First-principles data

Q: What does optB88-vdW give for Ag2Cu3Al2 (P3m1) (remark: doubtful: the k-mesh, or the interpolation on it, may be too coarse)?
A: The density of states within about 0.4 eV of the Fermi energy is 0.250 states/eV per atom.

Q: What does PBEsol give for a (110) slab of IrPdCuGa (No. 216) (d_slab = 8.4 Å)?
A: The surface energy per unit area is 1.87 J m⁻².

Q: What does r2SCAN give for the (11-20) surface of Ta7Mo (R-3m) (6.9 Å film)?
A: The surface energy per unit area is 2.65 J m⁻².

Q: What does r2SCAN give for Ta3AlC2 (P63/mmc)?
A: The density of states within about 0.4 eV of the Fermi energy is 0.172 states/eV per atom.

Q: What does r2SCAN give for Rh₇Co₂ (No. 162) (remark: not the ground state)?
A: The magnetic moment is 0.85 Bohr magnetons per atom.

Task: estimate the SG4 result for Hf2S (P63/mmc).
Answer: density of states within about 0.4 eV of the Fermi energy 0.463 states/eV per atom

Task: estimate the PBEsol0 result for HfTi₂SiO₈ (No. 65).
Answer: calculated energy gap 4.06 eV

Task: estimate the r2SCAN result for ordered Zr₂GaSe₁.₅S₂.₅ (No. 8) (remark: doubtful: it includes the strain energy of another functional's geometry).
Answer: E_mix (ref. Zr₂GaSe₄ and Zr₂GaS₄, both P2/m) 1.565 meV per atom